Simulation summary

ZnO (P63mc) at a doping level of 1.2×10²¹ cm⁻³ (2.78% substitution of Zn by Ca), periodic array of neutral dopants, at the undoped r2SCAN lattice, no spin-orbit coupling / r2SCAN (remark: not checked against measurements) / energy shift of the top of the valence band on doping, with the cores of the host atoms lined up: -0.006 eV / unfolded spectral weight of the valence band maximum: 96 % / percentage contribution of calcium to the valence band maximum (VBM): 0.2 % / host-core-aligned shift of the conduction band minimum (CBM) with doping: 0.081 eV / retained spectral weight at the conduction band minimum (CBM): 96 % / calcium character of the conduction band edge: 0.6 %